DFT results

[HSE06] trigonal PbClI (P3m1), 2D slab, 3 monolayers (remark: doubtful): valence band maximum below the vacuum level = 7.00 eV
[HSE06+D3(BJ)] orthorhombic ordered InSe0.5S0.5 (Imm2), 2D slab, 2 monolayers: valence band maximum below the vacuum level = 6.37 eV
[HISS+SOC] SbSeCl, sheet (remark: doubtful): valence band maximum below the vacuum level = 6.51 eV
[r²SCAN+rVV10] Pb3Sn2SeTe4 (I4/mmm), (110) surface, 9.5 Å film: valence band maximum below the vacuum level = 4.39 eV
[HSEsol] monoclinic BeHg5Te6 (Cm), (0 1 0)-oriented surface, 6.7 Å thick film: valence band maximum below the vacuum level = 5.49 eV
[PBEsol] WTe2, sheet: valence band maximum below the vacuum level = 4.76 eV
[vdW-DF2] CuPtBiS3 (P212121), (001) surface, 6.2 Å film: valence band maximum below the vacuum level = 5.39 eV
[LDA] rhombohedral La2GeI2 (R-3m), 2D slab, 1-layer: valence band maximum below the vacuum level = 5.07 eV